1. parallel-stacked bilayer H-MoTe2 sliding from AbA BcB to AbA CaC, anion sites in capitals, lowest plane first, at a biaxial strain of +4%: r²SCAN+rVV10 (remark: not checked against measurements) energy per unit length of a shear soliton (FK model) 0.794 eV/nm, E_DW (tensile wall, FK model) 1.302 eV/nm, width of a tensile domain wall in the Frenkel–Kontorova model 4.98 nm